Compound, Case, Method, Remark, Optical permittivity along a, Optical permittivity along b, Optical permittivity along c
Hf-substituted perovskite SrTiO3 (1 Hf on Ti sites per 4 formula units), "(110) layer biaxially strained by -2%, P1 space group, pseudocubic a axis no longer than b", PBEsol on r2SCAN+rVV10 geometries, this method missed its lab check; for one orientation of the dopants, 5.59, 5.60, 5.70